DFT results

Calculations on Fr5CuO2Po (P4/mmm) (+1.5% uniaxial strain along [110]) with r2SCAN (remark: without LO-TO splitting) yield a highest Γ-point phonon frequency of 601 cm⁻¹.
Calculations on PbGaAlTe4 (P4/nbm) with LDA (remark: without LO-TO splitting) yield a highest Γ-point phonon frequency of 329 cm⁻¹.
Calculations on PbCl4 (C2/c) (at 4.5 GPa) with PBEsol+D3(BJ) (remark: without LO-TO splitting) yield a highest Γ-point phonon frequency of 339 cm⁻¹.
With rVV10, we obtain for ZrTiSe2Te2 (P3m1) (-1% uniaxial strain along [11-20]) (remark: without LO-TO splitting) a highest Γ-point phonon frequency of 264 cm⁻¹.
Calculations on B2 PdIn with HSE06 (remark: without LO-TO splitting) yield a highest Γ-point phonon frequency of 139 cm⁻¹.
Calculations on V2Ir3Si (P4/mmm) with SevenNet-l3i5 (machine-learned potential) (remark: without LO-TO splitting) yield a highest Γ-point phonon frequency of 398 cm⁻¹.
With Stillinger-Weber (force field), we obtain for Cd2ZnTe3 (P3m1) (+0.5% biaxial strain in the (0001) plane) (remark: without LO-TO splitting) a highest Γ-point phonon frequency of 261 cm⁻¹.
With r2SCAN, we obtain for MgCu2ZrTe4 (I-42m) (remark: without LO-TO splitting) a highest Γ-point phonon frequency of 248 cm⁻¹.
With r2SCAN, we obtain for monoclinic Cu2SiS3 (remark: without LO-TO splitting) a highest Γ-point phonon frequency of 553 cm⁻¹.
Calculations on Cd2Zn2SeTe3 (R3m) with r2SCAN (remark: without LO-TO splitting) yield a highest Γ-point phonon frequency of 196 cm⁻¹.
With PET-OMAD-S (machine-learned potential), we obtain for Lu10CuAu (I4/mmm) (+2.4% uniaxial strain along [001]) (remark: without LO-TO splitting) a highest Γ-point phonon frequency of 112 cm⁻¹.
Calculations on Ge3SiO8 (C2/m) with PBEsol (remark: without LO-TO splitting) yield a highest Γ-point phonon frequency of 844 cm⁻¹.
With PBEsol, we obtain for RbBaHgAs (F-43m) (remark: without LO-TO splitting) a highest Γ-point phonon frequency of 104 cm⁻¹.
With r2SCAN, we obtain for ScZn2SbO6 (R3) (remark: without LO-TO splitting) a highest Γ-point phonon frequency of 720 cm⁻¹.
Calculations on GaSiO3 (P-31m) with PET-OMat-S (machine-learned potential) (remark: without LO-TO splitting) yield a highest Γ-point phonon frequency of 789 cm⁻¹.
Calculations on SnZn3Se3Te (P3m1) with PBEsol (remark: without LO-TO splitting) yield a highest Γ-point phonon frequency of 218 cm⁻¹.
Calculations on InGa3P2Sb2 (P-4m2) with PBEsol (remark: without LO-TO splitting) yield a highest Γ-point phonon frequency of 319 cm⁻¹.
Calculations on LiCa2AgBr6 (R3) (+3% uniaxial strain along [1-100]) with PBEsol (remark: without LO-TO splitting) yield a highest Γ-point phonon frequency of 236 cm⁻¹.
With r2SCAN, we obtain for Ti4CuAg (Cmmm) (remark: without LO-TO splitting) a highest Γ-point phonon frequency of 304 cm⁻¹.
Calculations on LaY4Cd (P4/mmm) with PBEsol (remark: without LO-TO splitting) yield a highest Γ-point phonon frequency of 133 cm⁻¹.
Calculations on SnSi3 (Imm2) (+1.6% uniaxial strain along [001], other dimensions held) with r2SCAN (remark: without LO-TO splitting) yield a highest Γ-point phonon frequency of 461 cm⁻¹.
Calculations on CsKNb2O6 (R3m) with r2SCAN (remark: without LO-TO splitting) yield a highest Γ-point phonon frequency of 857 cm⁻¹.
With SevenNet-0+D3(BJ) (machine-learned potential), we obtain for laitakarite (Bi4Se3) (+3% biaxial strain in the (0001) plane, other dimensions held) (remark: without LO-TO splitting) a highest Γ-point phonon frequency of 144 cm⁻¹.
With r2SCAN, we obtain for MgH4O2Br2 (C2/m) (remark: without LO-TO splitting) a highest Γ-point phonon frequency of 3602 cm⁻¹.